Compound & Space group & Case & Theory & Result \\
\hline
InAlO$_{3}$ & R32 & -1.2% biaxial strain parallel to (10$\bar{1}$0) & HSE06@PBE & theoretical E$_{g}$^dir 4.310 eV \\
SnWSe$_{4}$ & P2/m & - & rev-vdW-DF2 & atomic volume 24.0 Å³ per atom \\
InGaP$_{2}$ & R$\bar{3}$m & - & r²SCAN & atomic volume 18.7 Å³ per atom \\
Ga8As5Sb3 & Cm & - & PBE & smallest first-neighbour distance of arsenic 2.467 Å; distance from As to its farthest first-shell neighbor 2.554 Å \\